Computed values

monoclinic Sc$_4$YB$_2$N$_7$ in Cm was studied in DFT (PBE), where its CBM effective mass equals 1.25 m_e.
orthorhombic AuScSn$_2$O$_6$ in Pmm2 (at 2.5 GPa) was studied in DFT (PBEsol), where its CBM effective mass equals 0.28 m_e.
Sc2TaVO8 in I-4 (+1.5% biaxial strain in the (001) plane) was studied in r2SCAN+rVV10 (remark: doubtful), where its CBM effective mass equals 3.59 m_e.
tetragonal BaSr$_2$Sn$_3$O$_9$ in P4/mmm (-0.8% (001) biaxial strain) was studied in DFT (PBEsol), where its CBM effective mass equals 0.19 m_e.
InAl3P2As2 in R3m (-2.25% biaxial strain in the (0001) plane, other dimensions held) was studied in DFT (PBE), where its CBM effective mass equals 0.33 m_e.
Within DFT-LDA, tetragonal TiO$_2$ in P4$_2$/nmc is found to have a CBM effective mass of 0.68 m_e. Experimentally, TiO2 (anatase, I41/amd) has an electron mass of 1 m_e (single crystal).
Within DFT (PBE), a sheet of Pb2SSe (remark: doubtful) is found to have a CBM effective mass of 0.16 m_e.
triclinic ordered Hf$_{0.75}$Zr$_{0.25}$O$_2$ in P1 (under biaxial strain of +1.5% in the (001) plane, other dimensions fixed) was studied in SCAN, where its CBM effective mass equals 2.18 m_e.
tetragonal La$_2$ScAlO$_6$ in I4/m (at 4 GPa) was studied in DFT (PBEsol), where its CBM effective mass equals 0.66 m_e.
Within PBEsol+SOC, a two-dimensional (2D) nanosheet of WSSe (both in-plane lattice constants changed by +1.6%) is found to have a CBM effective mass of 0.38 m_e.
trigonal In$_2$YAlN$_4$ in P3m1 was studied in DFT (PBEsol), where its CBM effective mass equals 0.14 m_e.
cubic Cs$_2$KInI$_6$ in Fm$\bar{3}$m was studied in DFT (PBE), where its CBM effective mass equals 0.34 m_e.
Within DFT-LDA, tetragonal Pb$_2$HfZrO$_6$ in P4mm is found to have a CBM effective mass of 0.32 m_e.
Within DFT (PBE), cubic BaCaLuAsO$_6$ in F$\bar{4}$3m is found to have a CBM effective mass of 0.37 m_e.
Within DFT-LDA, monoclinic ZrTi$_2$GeO$_8$ in P2 (ε_[010] = +1.5%, uniaxial) is found to have a CBM effective mass of 0.90 m_e.
Ge5Si in Imm2 was studied in DFT (PBEsol) (remark: doubtful), where its CBM effective mass equals 0.12 m_e.
tetragonal Na$_2$Zn$_2$CSe in P4mm (ε_[110] = -1.5%, uniaxial) was studied in DFT (PBEsol), where its CBM effective mass equals 0.11 m_e.
Within LDA+U, tetragonal NaAuRe$_2$O$_8$ in I$\bar{4}$ is found to have a CBM effective mass of 0.68 m_e.
Li4Hf2SiGeO10 in P-4m2 was studied in DFT (PBEsol), where its CBM effective mass equals 0.62 m_e.
anhydrite II (CaSO$_4$) (under biaxial strain of +1% in the (100) plane, other dimensions fixed) was studied in r2SCAN+rVV10, where its CBM effective mass equals 0.51 m_e.
Within GLLB-SC, trigonal Sc$_2$Ge$_2$Te$_5$ in P$\bar{3}$m1 (at 2 GPa) is found to have a CBM effective mass of 0.46 m_e.
Within DFT (r2SCAN), Rb2Au2I5Cl in Cm (remark: doubtful: the result may have an error that comes from the set-up or the analysis) is found to have a CBM effective mass of 0.25 m_e.
Within LDA (VWN), monoclinic InSe is found to have a CBM effective mass of 0.19 m_e. Experimentally, InSe (phase not stated) has an electron mass of 0.143 m_e.
orthorhombic KScTi$_2$O$_6$ in Amm2 was studied in DFT-LDA, where its CBM effective mass equals 5.44 m_e.